Computed values

r2SCAN meta-GGA gives C on the O site (3-fold site) in monoclinic BaBiO3 (space group No. 12) (16.7% C-doped) (remark: doubtful) a c-axis lattice parameter of 6.277 Å.
DFT (PBEsol) gives the (1 0 0) Co3Ag2Al surface (space group No. 12) (film 4.1 angstroms in thickness) a mean nearest-neighbour distance of 2.461 Å, a slab thickness d between the centres of the outermost atoms of 3.257 Å and a shortest nearest-neighbor distance of 2.341 Å.
MACE-MPA-0 (machine-learned potential) predicts that ZnCdAs8 (space group P-1) has a formation enthalpy of 0.0 eV atom⁻¹.
HSE03 predicts that ZrRh3Zn2 (space group No. 164) has an average DOS within approximately ±0.4 eV of the Fermi level of 0.294 states/eV per atom.